Calculated properties

Task: estimate the r²SCAN result for Er3InN in Pm-3m.
Answer: ΔH<sub>f</sub> -1.2 eV per atom

Q: What does r²SCAN give for ScCl in Fm-3m (no spin)?
A: The ΔH<sub>f</sub> is -1.1 eV per atom.

Task: estimate the PBEsol result for SnTi<sub>3</sub>N<sub>2</sub> in P6<sub>3</sub>/mmc.
Answer: ΔH<sub>f</sub> -1.4 eV per atom

Q: What does r2SCAN0 give for Ba<sub>7</sub>Sr<sub>8</sub>SbO<sub>32</sub> in P1?
A: The ΔH<sub>f</sub> is -1.9 eV per atom.

Task: estimate the optB88-vdW result for Ba4O3 in R-3m.
Answer: ΔH<sub>f</sub> -2.4 eV per atom

Q: What does PBEsol give for Mo<sub>4</sub>N<sub>3</sub> in Imm2?
A: The ΔH<sub>f</sub> is -0.5 eV per atom.

Task: estimate the r2SCAN+rVV10 result for Cd<sub>3</sub>Zr<sub>3</sub>N in Fd-3m.
Answer: ΔH<sub>f</sub> -0.7 eV per atom

Task: estimate the r²SCAN result for Al<sub>6</sub>Co<sub>5</sub>Mn in Cmmm.
Answer: ΔH<sub>f</sub> -0.5 eV per atom

Q: What does r2SCAN+rVV10 give for GaRhSc<sub>2</sub> in Fm-3m?
A: The ΔH<sub>f</sub> is -0.8 eV per atom.

Q: What does r²SCAN give for Zr2Zn3Al in R-3m?
A: The ΔH<sub>f</sub> is -0.4 eV per atom.

Task: estimate the r2SCAN+rVV10 result for SnZrO<sub>4</sub> in P2/c.
Answer: ΔH<sub>f</sub> -2.8 eV per atom

Task: estimate the r²SCAN result for Pt<sub>48</sub>Rh<sub>6</sub>Re<sub>12</sub>N in C2/m (no spin).
Answer: ΔH<sub>f</sub> -0.1 eV per atom